Computed values

DD-PBE0 gives O-site N in amorphous Ga-Zn mixed oxide ([Ga]:[Zn] = 1:5) (O site originally coordinated by Ga (1.82 Å) and three Zn (1.94, 2.07 and 2.11 Å)) (remark: a learned potential made the glass; not checked against measurements, and a related check on crystals missed; one site in one model; includes a lasting rearrangement of the glass) an energy of the oxygen vacancy filling reaction with half a molecule of N₂ (defect charge 0 unfilled and -1 filled, Fermi level at the conduction band minimum, negative if favoured) of -0.09 eV and an energy of the oxygen vacancy filling reaction with half a molecule of N₂ (defect charge +2 unfilled and -1 filled, Fermi level at the conduction band minimum, negative if favoured) of -1.83 eV. HSE predicts that a-InGaZnO (In:Ga:Zn = 10:1:1) with one O atom replaced by F (mean over 3 sites with 3 In around the replaced O) (remark: a learned potential made the glass; not checked against measurements; the sites that gave a value needn't be typical) has an energy of the oxygen vacancy filling reaction with half a molecule of F₂ (defect charge 0 unfilled and +1 filled, Fermi level at the conduction band minimum, negative if favoured) of -4.55 eV. DD-PBE0 predicts that a-InGaZnO (In:Ga:Zn = 3:2:1) with one O atom replaced by N (where the host O had bonds of 1.82 Å to Ga, 1.88 Å to Zn and 2.14 Å to In) (remark: a learned potential made the glass; not checked against measurements, and a related check on crystals missed; one site in one model) has an energy of the oxygen vacancy filling reaction with half a molecule of N₂ (defect charge 0 unfilled and -1 filled, Fermi level at the conduction band minimum, negative if favoured) of 0.50 eV and an energy of the oxygen vacancy filling reaction with half a molecule of N₂ (defect charge +2 unfilled and -1 filled, Fermi level at the conduction band minimum, negative if favoured) of -0.20 eV. HSE06 (relaxed in HSE06) predicts that substitutional N at the O site in amorphous InGaZnO₄ quenched at 270 K/ps (fourfold-coordinated O site, originally 1.84 Å from Ga, 1.98 and 2.15 Å from two Zn, 2.20 Å from In) (remark: a learned potential made the glass; not checked against measurements, and a related check on crystals missed; one site in one model) has an energy of the oxygen vacancy filling reaction with half a molecule of N₂ (defect charge 0 unfilled and -1 filled, Fermi level at the conduction band minimum, negative if favoured) of -0.20 eV and an energy of the oxygen vacancy filling reaction with half a molecule of N₂ (defect charge +2 unfilled and -1 filled, Fermi level at the conduction band minimum, negative if favoured) of -1.03 eV. r²SCAN predicts that a-InGaZnO (In:Ga:Zn = 2:1:2) with one O atom replaced by N (O site, original bond lengths 1.98 Å (Zn), 2.08 Å (In), 2.09 Å (In)) (remark: a learned potential made the glass; not checked against measurements, and a related check on crystals missed; one site in one model) has an energy of the oxygen vacancy filling reaction with half a molecule of N₂ (defect charge 0 unfilled and -1 filled, Fermi level at the conduction band minimum, negative if favoured) of 0.77 eV and an energy of the oxygen vacancy filling reaction with half a molecule of N₂ (defect charge +2 unfilled and -1 filled, Fermi level at the conduction band minimum, negative if favoured) of 1.48 eV. HISS predicts that N on O's site in amorphous Ga-Zn oxide (Ga:Zn = 1:2) (at an O site originally bonded to Zn at 1.95 Å, Zn at 1.97 Å, Zn at 2.00 Å, Zn at 2.02 Å) (remark: a learned potential made the glass; not checked against measurements, and a related check on crystals missed; one site in one model) has an energy of the oxygen vacancy filling reaction with half a molecule of N₂ (defect charge 0 unfilled and -1 filled, Fermi level at the conduction band minimum, negative if favoured) of -0.73 eV and an energy of the oxygen vacancy filling reaction with half a molecule of N₂ (defect charge +2 unfilled and -1 filled, Fermi level at the conduction band minimum, negative if favoured) of -1.96 eV. HSE gives a-InGaZnO (In:Ga:Zn = 1:3:2) with one O atom replaced by N (at the position of a host O atom formerly bound to Ga (1.87 Å), Ga (1.87 Å) and Ga (1.88 Å)) (remark: a learned potential made the glass; not checked against measurements, and a related check on crystals missed; one site in one model) an energy of the oxygen vacancy filling reaction with half a molecule of N₂ (defect charge 0 unfilled and -1 filled, Fermi level at the conduction band minimum, negative if favoured) of -1.02 eV and an energy of the oxygen vacancy filling reaction with half a molecule of N₂ (defect charge +2 unfilled and -1 filled, Fermi level at the conduction band minimum, negative if favoured) of -2.23 eV. HSE predicts that a-InGaZnO (In:Ga:Zn = 5:1:3) with one O atom replaced by F (on a host O site, original nearest neighbours Zn (1.91 Å), Zn (1.98 Å), In (2.29 Å) and In (2.50 Å)) (remark: a learned potential made the glass; not checked against measurements; one site in one model; includes a lasting rearrangement of the glass) has an energy of the oxygen vacancy filling reaction with half a molecule of F₂ (defect charge 0 unfilled and +1 filled, Fermi level at the conduction band minimum, negative if favoured) of -5.56 eV and an energy of the oxygen vacancy filling reaction with half a molecule of F₂ (defect charge +2 unfilled and +1 filled, Fermi level at the conduction band minimum, negative if favoured) of -4.37 eV. r²SCAN gives O-site N in amorphous Ga-Zn mixed oxide ([Ga]:[Zn] = 5:1) (on a host O site, original nearest neighbours Ga (1.81 Å), Ga (1.84 Å) and Zn (2.08 Å)) (remark: a learned potential made the glass; not checked against measurements, and a related check on crystals missed; one site in one model) an energy of the oxygen vacancy filling reaction with half a molecule of N₂ (defect charge 0 unfilled and -1 filled, Fermi level at the conduction band minimum, negative if favoured) of -0.15 eV and an energy of the oxygen vacancy filling reaction with half a molecule of N₂ (defect charge +2 unfilled and -1 filled, Fermi level at the conduction band minimum, negative if favoured) of -1.08 eV. r²SCAN gives O-site F in amorphous In-Zn mixed oxide ([In]:[Zn] = 1:5) (O site originally coordinated by three Zn at 1.96, 1.98 and 2.00 Å and one In at 2.23 Å) (remark: a learned potential made the glass; not checked against measurements; one site in one model) an energy of the oxygen vacancy filling reaction with half a molecule of F₂ (defect charge 0 unfilled and +1 filled, Fermi level at the conduction band minimum, negative if favoured) of -4.94 eV and an energy of the oxygen vacancy filling reaction with half a molecule of F₂ (defect charge +2 unfilled and +1 filled, Fermi level at the conduction band minimum, negative if favoured) of -4.66 eV. HSE06 (relaxed in HSE06) gives Cl on O's site in amorphous In-Ga-Zn oxide (In:Ga:Zn = 1:1:2) (at an O site originally bonded to Zn at 1.98 Å, In at 2.11 Å, Zn at 2.13 Å, In at 2.21 Å) (remark: a learned potential made the glass; not checked against measurements; one site in one model) an energy of the oxygen vacancy filling reaction with half a molecule of Cl₂ (defect charge +2 unfilled and +1 filled, Fermi level at the conduction band minimum, negative if favoured) of -2.43 eV. r²SCAN gives O-site F in amorphous In-Ga mixed oxide ([In]:[Ga] = 1:5) (mean value over the sites) (remark: a learned potential made the glass; not checked against measurements) an energy of the oxygen vacancy filling reaction with half a molecule of F₂ (defect charge 0 unfilled and +1 filled, Fermi level at the conduction band minimum, negative if favoured) of -4.49 eV and an energy of the oxygen vacancy filling reaction with half a molecule of F₂ (defect charge +2 unfilled and +1 filled, Fermi level at the conduction band minimum, negative if favoured) of -4.94 eV. HISS gives O-site F in amorphous In-Ga mixed oxide ([In]:[Ga] = 1:2) (on a host O site, original nearest neighbours Ga (1.89 Å), Ga (2.10 Å), In (2.21 Å) and In (2.24 Å)) (remark: a learned potential made the glass; not checked against measurements; one site in one model) an energy of the oxygen vacancy filling reaction with half a molecule of F₂ (defect charge 0 unfilled and +1 filled, Fermi level at the conduction band minimum, negative if favoured) of -4.80 eV and an energy of the oxygen vacancy filling reaction with half a molecule of F₂ (defect charge +2 unfilled and +1 filled, Fermi level at the conduction band minimum, negative if favoured) of -5.14 eV. HISS predicts that O-site N in amorphous In-Ga mixed oxide ([In]:[Ga] = 3:1) (site: O, original coordination: 4 In (2.13, 2.21, 2.31, 2.64 Å)) (remark: a learned potential made the glass; not checked against measurements, and a related check on crystals missed; one site in one model) has an energy of the oxygen vacancy filling reaction with half a molecule of N₂ (defect charge 0 unfilled and -1 filled, Fermi level at the conduction band minimum, negative if favoured) of 0.31 eV and an energy of the oxygen vacancy filling reaction with half a molecule of N₂ (defect charge +2 unfilled and -1 filled, Fermi level at the conduction band minimum, negative if favoured) of 1.02 eV. r²SCAN gives nitrogen incorporated in place of oxygen in the amorphous Ga₂O₃ network (site: O, original coordination: 4 Ga (1.86, 1.94, 2.05, 2.08 Å)) (remark: a learned potential made the glass; not checked against measurements, and a related check on crystals missed; one site in one model) an energy of the oxygen vacancy filling reaction with half a molecule of N₂ (defect charge 0 unfilled and -1 filled, Fermi level at the conduction band minimum, negative if favoured) of -0.47 eV and an energy of the oxygen vacancy filling reaction with half a molecule of N₂ (defect charge +2 unfilled and -1 filled, Fermi level at the conduction band minimum, negative if favoured) of -1.28 eV. DD-PBE0 predicts that a-InGaZnO (In:Ga:Zn = 4:2:3) with one O atom replaced by F (mean value over the sites) (remark: a learned potential made the glass; not checked against measurements) has an energy of the oxygen vacancy filling reaction with half a molecule of F₂ (defect charge 0 unfilled and +1 filled, Fermi level at the conduction band minimum, negative if favoured) of -4.20 eV.